DFT results

| formula | space group | case | method | remark | result |
|---|---|---|---|---|---|
| AlN (aluminum nitride) | P6₃mc, No. 186 | As_N at the (11-20) prismatic stacking fault, fault vector 1/2[1-101], defect charge q = 0 | PBEsol on r2SCAN geometries | not checked against measurements | ΔE_seg (site adjacent to the fault plane, nearest position, negative = segregation favored) -0.811 eV |
| m-hafnium oxide | - | N-F pair (NO–FO), charge 0, on the O site with 3 Hf at 2.04 to 2.14 Å and the O site with 4 Hf at 2.14 to 2.25 Å, atom: Hf with 5 O at 2.05 to 2.23 Å, 1 N at 2.11 Å and 1 F at 2.31 Å, 2.1 Å from the defect | PBEsol ΔSCF on r2SCAN geometries | such values missed their lab check, which had only other elements; the frozen core may make Hf's shifts 10 to 20% too large | Hf 4f BE shift vs. pristine crystal -0.19 eV |
| splitting of a free SnF₂I molecule into neutral SnFI and F fragments | - | - | PBE0-D3(BJ)//ωB97X-D3(BJ) | not checked against measurements | bond dissociation energy at 0 K 2.93 eV |
| adsorbed CH₃C on the (111) surface of copper | - | in-plane cell area 0.9 nm² | optB88-vdW//rev-vdW-DF2 | - | average formation energy per adsorbate at a coverage of 7.8 nm⁻², relative to gas-phase CH₄ and H₂ 2.99 eV; average formation energy per adsorbate at a coverage of 8.9 nm⁻², relative to gas-phase CH₄ and H₂ 3.07 eV |
| bare W(110) | - | reaction [C2H5O]* + Mo(NtBu)2(NMe2)2 → NMe2* + [C2H5O]Mo(NtBu)2(NMe2) (Mo(NtBu)2(NMe2)2 = bis(tert-butylimido)bis(dimethylamido)molybdenum) at a full inhibitor layer of ethanol (bound by EtOH → C2H5O* + ½ H2; 6.7 per nm²), less one molecule per cell,, 1.48 nm² cell | rev-vdW-DF2//r2SCAN+rVV10 | not checked against measurements; the reference layer relaxed to a lower form; the separated products may be too high | overall energy change of reaction from isolated reactants to isolated products 0.88 eV |
| one fluorine atom incorporated on the nickel sublattice of NiAl at 1.4 Å below the aluminum-terminated (100) face | - | fluorine relaxes away from the ideal site | BEEF-vdW on rescaled rev-vdW-DF2 geometries | the same calculation in rev-vdW-DF2 missed its lab check on pure metals; the clean slab may be magnetic; metastable, as the impurity lies over 1 eV lower away from the site | formation energy of substitutional F on the Ni site, with μ_F from gas-phase HF − ½ H₂ and μ_Ni from ferromagnetic bulk Ni 1.53 eV |
| amorphous SiO₂ bearing 4.1 OH per nm², with adsorbed W(CO)₆ | - | molecular adsorption, coverage 0.69 nm⁻² | RPBE-D3//r2SCAN+rVV10 | the same calculation in r2SCAN+rVV10 missed its lab check; one small patch, and a learned potential made the glass; the surface is metastable, as it has a lower form | adsorption energy, negative when adsorption is favourable -0.73 eV |
| anatase TiO2 with 1 Gd for Ti and 1 F for O in 8 formula units | - | lowest arrangement found, stress-free, space group Cm, the ideal anatase cell's axes a ≤ b | DFT-LDA | not checked against measurements; includes local shifts around the defects | mean Ti polar displacement along the a axis 0.021 Å; site-averaged Ti polar displacement δb 0.000 Å; average polar shift of Ti in the c direction 0.059 Å |
| amorphous In-Ga-O (In:Ga = 1:2) containing one interstitial O₂ molecule | - | cavity-adjacent position occupied in the 0 charge state by spin-triplet O₂, both O atoms uncoordinated by metal, εF at the CBM, chemical potential taken from O₂ gas | HSE | a learned potential made the glass; not checked against measurements, and a related check on crystals missed; without dispersion; one site in one model | ΔEf (charge 0) 1.30 eV |
| the aqueous cleavage of the P-O bond of PO(OH)2-OSi(OH)3 (a cluster model of phosphosilicate glass) by HF with H3O⁺ | - | 3 further explicit waters, etchant at 1 mol/L, its parts already together, associative path | r2SCAN-D4/SMD//B3LYP-D4 | this method missed its lab check | free energy of the pre-reaction complex with respect to the isolated reactants at 25 °C 2.0 kJ mol⁻¹; activation free energy ΔG‡ from the isolated reactants to TS1 at 25 °C (H transfer with formation of the P-F bond) 76.0 kJ mol⁻¹; Gibbs free energy of the first intermediate (adduct) relative to the separated reactants at 25 °C 50.6 kJ mol⁻¹; free energy of the hydrogen-transfer transition state TS2 with respect to the isolated reactants at 25 °C 75.3 kJ mol⁻¹; Gibbs free energy change from the separated reactants to the second intermediate, an adduct, at 25 °C 75.5 kJ mol⁻¹; free energy of the third transition state (P-O bond breaking with hydrogen transfer) with respect to the isolated reactants at 25 °C 87.0 kJ mol⁻¹ |
| Σ39 (752)[-111] symmetric tilt grain boundary in diamond-cubic Si | - | - | r²SCAN | not checked against measurements | separation work 2.72 J m-2 |
| ZnInGaO4 | R3m | interstitial W | r²SCAN | the guest may have taken a host atom's site; this charge state isn't settled | nearest-neighbour W–O distance, charge state +6 1.81 Å; nearest-neighbour W–O distance, charge state +5 1.82 Å; nearest-neighbour W–O distance, charge state +4 1.85 Å |
| H2O adsorbed on fluorinated hexagonal La2O3(0001), with 15.0 F per nm² | - | coverage 0.83 per nm², intact | r2SCAN+rVV10 | one of several forms of this termination; the surface is metastable, as it has a lower form; a bond of the surface opens | deformation energy of the surface 0.23 eV; ΔE_def of the adsorbate 0.01 eV; interaction energy of the deformed adsorbate and surface -1.07 eV; E_ads,nl (nonlocal dispersion part of the adsorption energy) -0.12 eV; change in zero-point energy upon adsorption 0.12 eV; highest-frequency harmonic mode of the adsorbate 3759 cm-1 |
| gas-phase dissociative electron attachment e⁻ + Hacnac → CH3NHC(CH)CH3 + CH3CO⁻ | - | parent molecule: 4-methylamino-3-penten-2-one | ωB97M-V//ωB97X-D3(BJ) | not checked against measurements | 0 K thermochemical limit for the reaction 4.23 eV |
| sodium–arsenic neutral-atom pair in isolation | - | lowest-energy state found, zero impact parameter, as a function of c.m. collision energy | scalar-relativistic PBE0 | not checked against measurements | classical turning point at 1000 eV 0.4483 Å; classical turning point at 3000 eV 0.2956 Å |
| excess oxygen atom in a-Ti₃₅Al₁₅N₅₀ | - | in one cell, at the most stable site, with nearby atoms Al 1.78, Ti 1.95, Ti 2.37, Ti 2.45 Å away | r²SCAN | a most stable site has a host atom moved to another place, and a lower one may have been missed; a learned potential made the glass | lowest of the three local vibrational mode (LVM) frequencies of O in the frozen host 279 cm-1; O local vibrational mode (LVM) frequency (middle of three, fixed host) 483 cm-1; highest of the three O vibrational frequencies with host atoms fixed 561 cm-1 |
| Al on Ru's site in a stack of amorphous HfO2 between Ru(0001) electrodes | - | topmost electrode plane facing the oxide at interface 1, 1 Hf + 9 Ru ligands, Ns = 10.5×10¹³ cm⁻² | GGA-PBEsol | one site in one model; not checked against measurements | formation energy at the electrode's Fermi level, against fcc Al and hcp Ru -1.16 eV |
| indium gallium oxide (amorphous, 1 In per 5 Ga) | - | O atom (bonded to 1 In and 3 Ga at 1.91 to 2.37 Å), pristine structure from quench run 1 | HSE06 on r2SCAN geometries | such values missed their lab check; a learned potential made the glass | ¹⁷O quadrupole coupling constant (C_Q) -1.59 MHz |
| amorphous Ga-Zn oxide (Ga:Zn = 1:1) | - | O atom (of a hydroxyl; neighbours Ga at 1.86 Å (which has 4 O), Zn at 2.14 Å (5 O); H at 0.979 Å; 0.98 Å from the defect) at interstitial H (charge -1; as a hydroxyl; nearest metals Ga at 2.3 Å, Zn at 2.5 Å, Zn at 2.8 Å, Zn at 2.9 Å and Zn at 3.0 Å) | HSE06 on r2SCAN geometries | such values missed their lab check; a learned potential made the glass; metals trap two of the electrons, and in HSE06 such forms are almost never as stable as charge +1; includes a lasting rearrangement of the glass | ¹⁷O quadrupole coupling constant (C_Q) 6.94 MHz; quadrupole asymmetry parameter η 0.65 |
| MoO₂I₂ on Al/Mo(321) at an Al precoverage of 5.4 atoms/nm² | - | in-plane cell area 1.11 nm² | optB88-vdW//rev-vdW-DF2 | the same calculation in rev-vdW-DF2 missed its lab check on clean surfaces; it may split as it lands | surface binding energy of the adsorbate, Eb (negative if bound) -5.90 eV; change in adsorption energy relative to the clean surface (positive = weaker binding) 1.00 eV |
| the reaction CH3N* → CH3* + N* on Si-terminated NiSi2(111) | - | - | harmonic transition-state theory on RPBE//rev-vdW-DF2 | - | log10 of the forward rate coefficient in s⁻¹ at 200 °C -6.3; log10 of the forward rate coefficient in s⁻¹ at 300 °C -2.7; log10 of the forward rate coefficient in s⁻¹ at 400 °C -0.2; log10 of the backward rate constant in site⁻¹ s⁻¹ at 300 °C and unit coverages -5.9 |
| gas-phase reaction Ir(C5Me5)(CO)2 + NH3 → Ir(NH2)(CO)2 + C5Me5H | - | - | transition-state theory on PBE0-D3(BJ) | not checked against measurements; the saddle lies below the separated products; the barrier from the reactants' complex may be much higher | log10 of the pseudo-first-order rate coefficient (s⁻¹) at 200 °C under 100 Pa of the co-reactant -13.0; log10 of the pseudo-first-order rate coefficient (s⁻¹) at 300 °C under 100 Pa of the co-reactant -10.4; log10 of the pseudo-first-order rate coefficient (s⁻¹) at 400 °C under 100 Pa of the co-reactant -8.6 |
| amorphous Ta₂O₅ with 4.7 OH/nm² | - | butylphosphonic acid adsorbed, A = 1.27 nm² per cell | r2SCAN+rVV10 | one patch of a glass that a learned potential made; the slab has a lower form | change in the cell's dipole moment on adsorption (positive if its positive end points outward) 0.23 e Å; zero-point vibrational energy correction to E_ads 0.08 eV; molar entropy of adsorption (harmonic) at 250 °C and 1 bar -248 J/(mol K) |
| reaction Al(CH3)(Cp)* → Al(Cp)* + CH3* on Al-terminated Al3Ta(110) | - | - | rev-vdW-DF2 | this method puts whole depositions too far uphill | energy of reaction with all species adsorbed separately 0.20 eV |